isolated system of one neutral tin atom and one neutral cesium atom, lowest-energy electronic state found; scalar-relativistic r2SCAN; energy of the second-lowest electron configuration found relative to the lowest at r = 0.35 Å: 0.21 eV; energy of the second-lowest electron configuration found relative to the lowest at r = 0.4 Å: 0.18 eV; energy of the second-lowest electron configuration found relative to the lowest at r = 0.6 Å: 0.43 eV; energy of the second-lowest electron configuration found relative to the lowest at r = 0.7 Å: 0.12 eV; energy of the second-lowest electron configuration found relative to the lowest at r = 0.8 Å: 0.06 eV; energy of the second-lowest electron configuration found relative to the lowest at r = 0.9 Å: 0.38 eV